r²SCAN+rVV10 predicts that a shorted capacitor of polar (Pca21) Hf0.5Zr0.5O2 (001) between ZrN(001) electrodes (8 cation planes thick, ordered alloy, rock-salt ZrN strained to fit the film, abrupt single-domain model, polarization counted from cubic fluorite, polarized from bottom to top, with one O moved from the film's outermost layer into the electrode at the bottom interface, one per 53 Å², neutral cell, planes counted from the interface that the polarization points away from) (remark: not checked against measurements; the defect may be spread over several sites) has an out-of-plane polar off-centering of cations relative to anions in cation plane 2 of 0.37 Å, an out-of-plane polar off-centering of cations relative to anions in cation plane 3 of 0.30 Å, an out-of-plane polar off-centering of cations relative to anions in cation plane 4 of 0.30 Å, an out-of-plane polar off-centering of cations relative to anions in cation plane 5 of 0.31 Å, an out-of-plane polar off-centering of cations relative to anions in cation plane 6 of 0.30 Å and an out-of-plane polar off-centering of cations relative to anions in cation plane 7 of 0.30 Å.